Simulation summary

According to PET-OMat-S (machine-learned potential), Ge$_{18}$SnSi [Cm, #8] has a G$_{H}$ of 40.16 GPa, a VRH Young's modulus of 96.96 GPa, a frequency of the highest optical mode at Γ in the computed cell of 365.6 cm^-1, an enthalpy of mixing ΔH$_{mix}$ from the R3m end members Ge$_{9}$Si and Ge$_{9}$Sn of -0.423 meV/atom, a ν$_{VRH}$ of 0.207 and a Vickers hardness (empirical model) of 6.065 GPa.

According to MEAM (force field), Ni$_{6}$CoMn [P4/mmm, #123] has a G$_{H}$ of 81.88 GPa, a VRH Young's modulus of 214.2 GPa, an elastic constant C$_{11}$ of 255.8 GPa, an elastic constant C$_{12}$ of 150.1 GPa, an elastic constant C$_{13}$ of 151.2 GPa and an elastic constant C$_{33}$ of 255.2 GPa.

According to SevenNet-0 (machine-learned potential), Y$_{2}$SrB$_{2}$O$_{7}$ [R32, #155] has a G$_{H}$ of 12.71 GPa, a VRH Young's modulus of 35.67 GPa, an elastic constant C$_{11}$ of 85.40 GPa, an elastic constant C$_{12}$ of 51.75 GPa, an elastic constant C$_{13}$ of 45.33 GPa and an elastic constant C$_{33}$ of 96.73 GPa.

At the MACE-MPA-0 (machine-learned potential) level, Nb$_{2}$TaGe$_{6}$ [C222, #21] shows a G$_{H}$ of 113.0 GPa, a VRH Young's modulus of 281.1 GPa, a frequency of the highest optical mode at Γ in the computed cell of 248.6 cm^-1 and an enthalpy of mixing ΔH$_{mix}$ from the P6222 end members TaGe$_{2}$ and NbGe$_{2}$ of 0.434 meV/atom.

At the MACE-MPA-0 (machine-learned potential) level, SnGaMn [P4/nmm, #129] shows a G$_{H}$ of 36.93 GPa, a VRH Young's modulus of 91.03 GPa, an elastic constant C$_{11}$ of 102.1 GPa, an elastic constant C$_{12}$ of 28.81 GPa, an elastic constant C$_{13}$ of 33.56 GPa and an elastic constant C$_{33}$ of 116.4 GPa.

At the PBEsol level, Th$_{3}$Na [Pm$\bar{3}$m, #221] shows a G$_{H}$ of 22.22 GPa, a VRH Young's modulus of 57.85 GPa, a mixing enthalpy (reference states: Th and Na, both in space group Fm$\bar{3}$m) of 429.3 meV/atom, a ν$_{VRH}$ of 0.302, an aggregate compressional wave velocity V$_{P}$ of 2.821 km/s and an aggregate shear-wave velocity V$_{S}$ of 1.503 km/s.

According to MACE-MPA-0 (machine-learned potential), ZnCd$_{4}$Te$_{5}$ [Imm2, #44] has a G$_{H}$ of 13.19 GPa, a VRH Young's modulus of 35.22 GPa, a ν$_{VRH}$ of 0.335, an aggregate compressional wave velocity V$_{P}$ of 3.128 km/s, an aggregate shear-wave velocity V$_{S}$ of 1.559 km/s and a θ$_{D}$ from elastic constants of 158.8 K.

According to PBEsol, CdYO2Br [P21/m] has a G$_{H}$ of 17.48 GPa, a VRH Young's modulus of 47.18 GPa, a frequency of the highest optical mode at Γ in the computed cell of 559.7 cm^-1, a ν$_{VRH}$ of 0.350, an aggregate compressional wave velocity V$_{P}$ of 3.896 km/s and an aggregate shear-wave velocity V$_{S}$ of 1.872 km/s.

According to rigid-ion Morse (force field), Mg2GeO4 [I-42d] has a G$_{H}$ of 31.61 GPa, a VRH Young's modulus of 86.08 GPa, an elastic constant C$_{11}$ of 118.1 GPa, an elastic constant C$_{12}$ of 80.78 GPa, an elastic constant C$_{13}$ of 110.4 GPa and an elastic constant C$_{33}$ of 160.8 GPa. Experimentally, Mg2GeO4 (spinel, Fd-3m) has a shear modulus of 110 GPa (single crystal, 298 K).

At the MACE-MPA-0 (machine-learned potential) level, AlSc$_{2}$Ga$_{3}$P$_{5}$N [P31m, #157] shows a G$_{H}$ of 14.72 GPa, a VRH Young's modulus of 41.13 GPa, an elastic constant C$_{11}$ of 82.72 GPa, an elastic constant C$_{12}$ of 56.42 GPa, an elastic constant C$_{13}$ of 60.95 GPa and an elastic constant C$_{33}$ of 79.75 GPa.

At the PET-OMat-S (machine-learned potential) level, VZrTi$_{2}$Ge$_{2}$Si$_{6}$ [C222, #21] shows a G$_{H}$ of 96.35 GPa, a VRH Young's modulus of 233.5 GPa, a frequency of the highest optical mode at Γ in the computed cell of 387.1 cm^-1 and an enthalpy of mixing ΔH$_{mix}$ from the C222 end members TiVGeSi$_{3}$ and TiZrGeSi$_{3}$ of 5.627 meV/atom.

At the PBEsol level, rock-salt CsBr shows a G$_{H}$ of 5.71 GPa, a VRH Young's modulus of 14.88 GPa, an elastic constant C$_{11}$ of 30.03 GPa, an elastic constant C$_{12}$ of 3.86 GPa, an elastic constant C$_{44}$ of 3.02 GPa and a ν$_{VRH}$ of 0.303. As measured, CsBr (CsCl structure, Pm-3m) has a Young's modulus of 22.39 GPa (polycrystal, 298 K, Voigt-Reuss-Hill average of single-crystal constants, from single-crystal elastic constants) and a Poisson's ratio of 0.266 (polycrystal, 298 K, Voigt-Reuss-Hill average of single-crystal constants, from single-crystal elastic constants). As measured, CsBr (cubic, Pm-3m) has a shear modulus of 8.8 GPa (293 K, polycrystal average from single-crystal data).

According to PET-MAD-S 1.6 (machine-learned potential), GaIn$_{2}$Sb$_{3}$ [Imm2, #44] has a G$_{H}$ of 23.22 GPa, a VRH Young's modulus of 59.22 GPa, a ν$_{VRH}$ of 0.275, a Vickers hardness (empirical model) of 3.506 GPa, an aggregate compressional wave velocity V$_{P}$ of 3.657 km/s and an aggregate shear-wave velocity V$_{S}$ of 2.037 km/s.

According to SevenNet-l3i5 (machine-learned potential), SnInCdAu$_{2}$ [P$\bar{6}$m2, #187] has a G$_{H}$ of 7.65 GPa, a VRH Young's modulus of 22.02 GPa, an elastic constant C$_{11}$ of 66.93 GPa, an elastic constant C$_{12}$ of 55.91 GPa, an elastic constant C$_{13}$ of 54.64 GPa and an elastic constant C$_{33}$ of 82.05 GPa.

At the PET-MAD-S 1.6+D3(BJ) (machine-learned potential) level, Y2ScInN4 [R3m] shows a G$_{H}$ of 108.3 GPa, a VRH Young's modulus of 267.8 GPa, an elastic constant C$_{11}$ of 329.5 GPa, an elastic constant C$_{12}$ of 95.95 GPa, an elastic constant C$_{13}$ of 82.79 GPa and an elastic constant C$_{33}$ of 340.9 GPa.

According to EAM (force field), Al$_{4}$Co$_{3}$ [Cm, #8] has a G$_{H}$ of 39.66 GPa, a VRH Young's modulus of 104.0 GPa, a ν$_{VRH}$ of 0.311, an aggregate compressional wave velocity V$_{P}$ of 5.510 km/s, an aggregate shear-wave velocity V$_{S}$ of 2.884 km/s and a θ$_{D}$ from elastic constants of 396.9 K.